{"compound": "bare Cu(111)", "system": "(tert-butylimido)tris(dimethylamido)tantalum adsorbed, 1.48 nm² cell", "method": "transition-state theory on optB88-vdW//r²SCAN+rVV10", "remark": "not checked against measurements", "Arrhenius activation energy of molecular desorption at 250 °C [eV]": 1.53, "log10 of the rate coefficient for molecular desorption in s⁻¹ at 150 °C": 4.4, "log10 of the rate coefficient for molecular desorption in s⁻¹ at 250 °C": 7.9, "log10 of the rate coefficient for molecular desorption in s⁻¹ at 350 °C": 10.3, "log10 of the rate coefficient for molecular desorption in s⁻¹ at 450 °C": 12.0}
{"compound": "bare tungsten(110)", "system": "tris(tert-butoxy)(hydroxy)silane adsorbed on a full inhibitor layer of aniline (bound by aniline → C6H6N* + ½ H2; 2.7 per nm²), 1.48 nm² surface unit cell", "method": "transition-state theory on r²SCAN+rVV10", "remark": "not checked against measurements; with estimated vibrations", "Arrhenius activation energy of molecular desorption at 250 °C [eV]": 1.02, "log₁₀ of the Arrhenius prefactor for desorption of the intact molecule, in s⁻¹, at 250 °C": 19.7, "log10 of the rate coefficient for molecular desorption in s⁻¹ at 150 °C": 7.5, "log10 of the rate coefficient for molecular desorption in s⁻¹ at 250 °C": 9.9, "log10 of the rate coefficient for molecular desorption in s⁻¹ at 350 °C": 11.4}
{"compound": "pristine (100) surface of TiN", "system": "reaction Mo(CO)6 → Mo(CO)5* + CO* at a full inhibitor layer of 1,2,4-triazole (bound by triazole → C2H2N3* + ½ H2; 5.6 per nm²), less one molecule per cell,, 1.78 nm² surface unit cell", "method": "rev-vdW-DF2//r²SCAN+rVV10", "remark": "not checked against measurements; from a constrained structure, not a true saddle; its electronic state is in doubt", "ETS − E(separated reactants) [eV]": 3.78, "ΔE‡ (from the adsorbed state) [eV]": 4.45, "inhibitor-induced shift in transition-state energy (inhibited minus uninhibited surface, each at its best site) [eV]": 4.35}
{"compound": "bare ruthenium(0001)", "system": "(cyclopentadienyl)tris(dimethylamido)hafnium adsorbed on a full inhibitor layer of butyl(dimethylamino)dimethylsilane (bound by SiMe2(nBu)(NMe2) → SiC8H20N* + ½ H2; 1.9 per nm²), less one molecule per cell,, 1.57 nm² surface unit cell", "method": "transition-state theory on optB88-vdW//r²SCAN+rVV10", "remark": "not checked against measurements; with estimated vibrations", "Arrhenius activation energy of molecular desorption at 250 °C [eV]": 1.85, "log10 of the rate coefficient for molecular desorption in s⁻¹ at 150 °C": 1.8, "log10 of the rate coefficient for molecular desorption in s⁻¹ at 250 °C": 6.0, "log10 of the rate coefficient for molecular desorption in s⁻¹ at 350 °C": 8.9}
{"compound": "amorphous MoO3 with 4.1 OH per nm² (a model of molybdenum's native oxide)", "system": "reaction Ru(EtCp)2 → C14H17Ru* + H* (by C-H scission, and then H2O leaves to the gas; Ru(EtCp)2 = bis(ethylcyclopentadienyl)ruthenium) at a full inhibitor layer of (dimethylamino)trimethylsilane (bound by SiMe3(NMe2) + H* → SiC3H9* + C2H7N; 2.7 per nm²), 1.46 nm² cell, gas at 10 Pa", "method": "transition-state theory on r²SCAN+rVV10", "remark": "not checked against measurements; from a constrained structure, not a true saddle; one patch of a glass that a learned potential made; with estimated vibrations", "log10 of the net turnover frequency in s⁻¹ at 150 °C, neglecting competing reactions": -12.4, "log10 of the net turnover frequency in s⁻¹ at 250 °C, neglecting competing reactions": -10.2, "log10 of the net turnover frequency in s⁻¹ at 350 °C, neglecting competing reactions": -8.7}
{"compound": "amorphous HfO2 surface with 6.7 OH per nm², after dissociative adsorption Mo(cht)(CO)3 → Mo(cht)(CO)2* + CO", "system": "reaction Mo(cht)(CO)2* + H2 → MoH(cht)(CO)2* + H* (with that H on an atom that held the fragment, with further changes of bonds), A = 1.19 nm², P = 10 Pa", "method": "transition-state theory on HSE06-D3(BJ)//r²SCAN+rVV10", "remark": "not checked against measurements; one patch of a glass that a learned potential made; other bonds change too; the precursor's own reaction is doubtful; the product can fall back, so it assumes a further step that takes 1 s; the reference surface relaxed to a lower form; the saddle may be that of another motion; the surface rearranged as it relaxed; with estimated vibrations", "log10 of the net turnover frequency in s⁻¹ at 150 °C, neglecting competing reactions": -16.9, "log10 of the net turnover frequency in s⁻¹ at 250 °C, neglecting competing reactions": -15.7, "log10 of the net turnover frequency in s⁻¹ at 350 °C, neglecting competing reactions": -14.9, "log10 of the net turnover frequency in s⁻¹ at 450 °C, neglecting competing reactions": -14.3}
{"compound": "alpha-cristobalite SiO2(101) with a surface Cl concentration of 4.9 atoms nm⁻²", "system": "reaction MoCl5 → MoCl4* + Cl* (opening one of the surface's Si-O bonds), A = 1.63 nm², P = 10 Pa", "method": "transition-state theory on r²SCAN+rVV10", "remark": "this method missed its lab check on sticking probabilities; a lower path may exist; with estimated vibrations", "base-10 logarithm of the Arrhenius A factor for reaction from the adsorbed precursor state in s⁻¹ at 250 °C": 11.7, "log10 of the forward rate constant from the adsorbed state (s⁻¹) at 250 °C": -19.1}
{"compound": "Si(100)-(2×1):NH2,H (one pair per dimer, NH2 confined to one side of the dimer row)", "system": "reaction N-H* + Hf(NMe2)4 → N-Hf(NMe2)3* + HNMe2 (Hf(NMe2)4 = tetrakis(dimethylamido)hafnium) at a full inhibitor layer of butanethiol (bound by BuSH + NH2* → C4H9S* + NH3; 3.4 per nm²), less one molecule per cell,, A = 1.18 nm², P = 10 Pa", "method": "transition-state theory on rev-vdW-DF2//r²SCAN+rVV10", "remark": "not checked against measurements; an unconfirmed saddle; with estimated vibrations", "Arrhenius activation energy at 250 °C, relative to the adsorbed state [eV]": 0.89, "log10 of the forward rate constant from the adsorbed state (s⁻¹) at 250 °C": 0.0, "log10 of the reverse rate constant in s⁻¹ at 250 °C": 9.7, "log10 γ (γ = reaction probability per collision) at 250 °C": -12.9}